## titanium trialuminide (I4/mmm), Co on the Al site, Al(4d) site in the D0_22 phase
r²SCAN + defect scattering theory results
remark: not checked against measurements; it's magnetic in only some functionals
Δρ0,avg/c in the dilute limit: 24.5 μΩ cm per at.%
a-axis residual resistivity per atomic percent in the dilute limit: 23.5 μΩ cm per at.%
Δρ0,c per at.% in the dilute limit: 26.5 μΩ cm per at.%